Computed values

InAlPAs (P3m1) by DFT-PBE (remark: without LO-TO splitting) -> top zone-centre optical mode 362 1/cm
In$_{4}$PAs$_{3}$ (Pmm2), +2.4% biaxial strain in the (001) plane by PET-OMat-S (machine-learned potential) (remark: without LO-TO splitting) -> top zone-centre optical mode 280 1/cm
KCaCO$_{3}$F (P$\bar{6}$m2), on the lattice of KSrCO3F by DFT-r2SCAN (remark: without LO-TO splitting) -> top zone-centre optical mode 1440 1/cm
HgMg$_{2}$Se$_{3}$ (P$\bar{3}$m1), on the lattice of PbMg2Se3 by DFT-PBE (remark: without LO-TO splitting) -> top zone-centre optical mode 267 1/cm
CdZnTe2 (P3m1) by DFT-r2SCAN (remark: without LO-TO splitting) -> top zone-centre optical mode 170 1/cm
Cd$_{2}$SeTe (R3m) by PET-MAD-S 1.6+D3(BJ) (machine-learned potential) (remark: without LO-TO splitting) -> top zone-centre optical mode 174 1/cm
In$_{3}$PSb$_{2}$ (P3m1) by PET-OMat-S (machine-learned potential) (remark: without LO-TO splitting) -> top zone-centre optical mode 278 1/cm
GaAl$_{2}$As$_{3}$ (P3m1), +0.8% uniaxial strain along [1-100] by DFT-PBEsol (remark: without LO-TO splitting) -> top zone-centre optical mode 368 1/cm